{"formula": "CrC", "sg": "Cmcm", "case": "on the lattice of CrB", "xc": "LDA", "theoretical electronic band gap [eV]": 0.00}
{"formula": "ordered Rb2S0.5Se0.5", "sg": "#123", "xc": "HSE06", "remark": "doubtful: it includes the strain energy of another functional's geometry", "heat of formation [eV per atom]": -1.12}